First-principles data

Task: estimate the r²SCAN result for an O atom (bonded to 1 In and 3 Ga; 3.90 Å from the defect) at an O vacancy (charge 0; the missing O was bonded to 3 In and 1 Ga; nearest metals In at 1.7 Å, Ga at 2.1 Å, In at 2.3 Å, In at 2.4 Å and Ga at 3.0 Å) in a-In-Ga-O (cation ratio In:Ga = 1:2) (remark: such values missed their lab check; a learned potential made the glass).
Answer: ¹⁷O NMR quadrupolar coupling parameter C_Q 3.48 MHz and quadrupolar asymmetry 0.35

Task: estimate the LAK on r²SCAN geometries result for an O atom (bonded to 2 In and 2 Zn; 3.13 Å from the defect) at an O vacancy holding two H (charge 0; as two H on metals; the missing O was bonded to 4 In; nearest metals In at 1.9 Å, In at 2.1 Å, In at 2.4 Å, In at 2.6 Å and In at 3.4 Å) in a-In-Zn-O (cation ratio In:Zn = 2:1) (remark: such values missed their lab check; a learned potential made the glass).
Answer: ¹⁷O NMR quadrupolar coupling parameter C_Q 2.08 MHz

Task: estimate the r²SCAN result for an O atom (bonded to 3 In and 1 Zn; 2.60 Å from the defect) at interstitial H (charge -1; as H on metal; nearest metals In at 1.7 Å, In at 1.8 Å, In at 2.7 Å, Zn at 3.4 Å and Zn at 3.6 Å) in a-In-Zn-O (cation ratio In:Zn = 5:1) (remark: such values missed their lab check; a learned potential made the glass; usually not the lowest form at this charge; the sign means little, as η is near 1).
Answer: ¹⁷O NMR quadrupolar coupling parameter C_Q -1.76 MHz and quadrupolar asymmetry 0.99

Q: What does r²SCAN give for an O atom (bonded to 2 In, 1 Ga and 1 Zn; to 2 In and 1 Ga without the defect; 3.72 Å from the defect) at interstitial H (charge +1; as a hydroxyl; nearest metals Zn at 2.3 Å, Zn at 2.4 Å, Zn at 2.5 Å, Ga at 2.6 Å and In at 2.9 Å) in a-InGaZnO4 (cooling rate 3 K/ps) (remark: such values missed their lab check; a learned potential made the glass; includes a lasting rearrangement of the glass)?
A: The ¹⁷O NMR quadrupolar coupling parameter C_Q is -1.56 MHz and the quadrupolar asymmetry is 0.83.

Q: What does LAK on r²SCAN geometries give for an O atom (bonded to 2 In and 2 Zn at 1.99 to 2.18 Å) in amorphous In-Zn oxide (In:Zn = 1:2) (defect-free, quenched sample 6) (remark: such values missed their lab check; a learned potential made the glass)?
A: The ¹⁷O NMR quadrupolar coupling parameter C_Q is 2.51 MHz.

Q: What does LAK on r²SCAN geometries give for an O atom (bonded to 2 In and 1 Ga; to 3 In and 1 Ga without the defect; 3.68 Å from the defect) at an O vacancy holding two H (charge +2; as one H on metal and a hydroxyl; the missing O was bonded to 2 In and 1 Ga; nearest metals Ga at 1.9 Å, In at 2.2 Å, In at 2.2 Å, In at 3.4 Å and In at 3.7 Å) in a-In-Ga-O (cation ratio In:Ga = 2:1) (remark: such values missed their lab check; a learned potential made the glass)?
A: The ¹⁷O NMR quadrupolar coupling parameter C_Q is 4.00 MHz.

Q: What does r²SCAN with semicore states give for an O atom (bonded to 1 In and 2 Ga at 1.80 to 2.18 Å) in a-In-Ga-O (cation ratio In:Ga = 1:1) (pristine, quenched model 6) (remark: such values missed their lab check; a learned potential made the glass)?
A: The ¹⁷O NMR quadrupolar coupling parameter C_Q is 5.27 MHz.

Task: estimate the LAK on r²SCAN geometries result for an O atom (bonded to 3 Ga; to 2 Ga and 1 Zn without the defect; 1.87 Å from the defect) at an O vacancy (charge +2; the missing O was bonded to 2 Ga and 1 Zn; nearest metals Ga at 2.0 Å, Ga at 2.3 Å, Zn at 2.5 Å, Ga at 3.1 Å and Ga at 3.4 Å) in amorphous Ga-Zn oxide (Ga:Zn = 2:1) (remark: such values missed their lab check; a learned potential made the glass; includes a lasting rearrangement of the glass).
Answer: ¹⁷O NMR quadrupolar coupling parameter C_Q 5.52 MHz

Task: estimate the r²SCAN result for an O atom (bonded to 3 Ga; 3.53 Å from the defect) at an O vacancy with one H 4.0 Å away (charge +1; as H on metal; the missing O was bonded to 3 Ga; the metals nearest to the vacant site are Ga at 1.7 Å, Ga at 2.1 Å, Ga at 2.4 Å, Ga at 3.0 Å and Ga at 3.4 Å) in a-Ga-Zn-O (cation ratio Ga:Zn = 5:1) (remark: such values missed their lab check; a learned potential made the glass; includes a lasting rearrangement of the glass).
Answer: ¹⁷O NMR quadrupolar coupling parameter C_Q 5.85 MHz and quadrupolar asymmetry 0.29

Q: What does LAK on r²SCAN geometries give for an O atom (bonded to 3 Ga at 1.82 to 2.00 Å) (the 3rd highest in coupling of 3 such) in amorphous Ga2O3 (defect-free, quenched sample 8) (remark: such values missed their lab check; a learned potential made the glass)?
A: The ¹⁷O NMR quadrupolar coupling parameter C_Q is 4.42 MHz.

Task: estimate the LAK on r²SCAN geometries result for an O atom (bonded to 2 In and 1 Ga; 2.93 Å from the defect) at an O vacancy holding one H (charge +1; as H on metal; the missing O was bonded to 2 In and 1 Ga; nearest metals Ga at 1.8 Å, In at 2.1 Å, In at 2.6 Å, In at 3.2 Å and In at 3.7 Å) in amorphous In-Ga-Zn oxide (In:Ga:Zn = 3:1:1) (remark: such values missed their lab check; a learned potential made the glass).
Answer: ¹⁷O NMR quadrupolar coupling parameter C_Q 5.63 MHz

Q: What does r²SCAN give for an O atom (bonded to 3 Ga; 3.21 Å from the defect) at interstitial H (charge +1; as a hydroxyl; nearest metals Zn at 2.5 Å, Ga at 2.5 Å, Ga at 2.5 Å, Ga at 2.6 Å and Zn at 2.8 Å) in a-Ga-Zn-O (cation ratio Ga:Zn = 1:1) (remark: such values missed their lab check; a learned potential made the glass; includes a lasting rearrangement of the glass)?
A: The ¹⁷O NMR quadrupolar coupling parameter C_Q is 5.80 MHz and the quadrupolar asymmetry is 0.28.

Task: estimate the HSE06 on r²SCAN geometries result for an O atom (bonded to 3 In and 1 Ga; 2.70 Å from the defect) at interstitial H (charge -1; as a hydroxyl; nearest metals In at 2.4 Å, In at 2.6 Å, In at 2.8 Å, In at 2.8 Å and In at 3.5 Å) in a-In-Ga-O (cation ratio In:Ga = 3:1) (remark: such values missed their lab check; a learned potential made the glass; it may ionize in a larger cell; metals trap two of the electrons, and in HSE06 such forms are almost never as stable as charge +1; includes a lasting rearrangement of the glass).
Answer: ¹⁷O NMR quadrupolar coupling parameter C_Q 3.00 MHz

Task: estimate the LAK on r²SCAN geometries result for an O atom (bonded to 2 In and 2 Ga; to 1 In and 2 Ga without the defect; 3.03 Å from the defect) at interstitial H (charge -1; as H on metal; nearest metals Ga at 1.5 Å, In at 2.3 Å, Ga at 2.3 Å, Ga at 3.5 Å and Ga at 3.5 Å) in a-In-Ga-O (cation ratio In:Ga = 1:5) (remark: such values missed their lab check; a learned potential made the glass; usually not the lowest form at this charge; includes a lasting rearrangement of the glass).
Answer: ¹⁷O NMR quadrupolar coupling parameter C_Q -4.75 MHz

Task: estimate the r²SCAN result for an O atom (bonded to 2 Ga and 1 Zn; to 1 In, 2 Ga and 1 Zn without the defect; 1.88 Å from the defect) at interstitial H (charge +1; as a hydroxyl; nearest metals Ga at 2.4 Å, Ga at 2.4 Å, Ga at 2.8 Å, Zn at 2.9 Å and Ga at 3.0 Å) in amorphous In-Ga-Zn oxide (In:Ga:Zn = 1:4:1) (remark: such values missed their lab check; a learned potential made the glass; the sign means little, as η is near 1).
Answer: ¹⁷O NMR quadrupolar coupling parameter C_Q 4.09 MHz and quadrupolar asymmetry 0.98

Task: estimate the LAK on r²SCAN geometries result for an O atom (bonded to 1 In and 3 Zn; 3.21 Å from the defect) at an O vacancy (charge 0; the missing O was bonded to 1 In and 3 Zn; nearest metals In at 1.4 Å, Zn at 1.9 Å, Zn at 2.0 Å, Zn at 2.2 Å and Zn at 3.2 Å) in amorphous In-Ga-Zn-O (In:Ga:Zn = 2:1:3) (remark: such values missed their lab check; a learned potential made the glass).
Answer: ¹⁷O NMR quadrupolar coupling parameter C_Q 2.52 MHz